First-principles data

| Crystal | Symmetry | System | Method | Result |
|---|---|---|---|---|
| InK3Sb2 | Ibam, no. 72 | - | r2SCAN+rVV10 | volume 38.9 Å³ per atom |
| ordered Hg0.4Cd0.4Zn0.2Te | I-4m2, no. 119 | - | derived from AMSET without the carriers' screening of phonons (r2SCAN's bands fitted to HSE06's, with spin-orbit coupling), and from the phonons' Boltzmann equation (r2SCAN+rVV10) | peak figure of merit with electrons at 600 K for the lattice scaled from 300 K 0.54 |
| Sn7TiMg8N16 | Pmc21, no. 26 | - | r²SCAN | magnetic moment 0.00 μB per atom |
| Y3CS | C2, no. 5 | spin-orbit: if heavy | r2SCAN with the coupling to phonons | Sommerfeld coefficient γ in r2SCAN, with any correction for spin-orbit coupling 5.88 mJ/(mol K²) |